| Formula | Symmetry | System | Functional | Voronoi atomic spin population ρ [electrons] |
|---|---|---|---|---|
| InGaZnO4 | P2/m | Ir on Ga's site, Ga and Zn ordered in rows, charge +3, spin 1/2, about Cs symmetry, nucleus: In with 6 O at 2.12 to 2.31 Å, 3.71 Å from the atom with the most spin, mean of 2 alike | PBEsol on HSE06 geometries | 0.003 |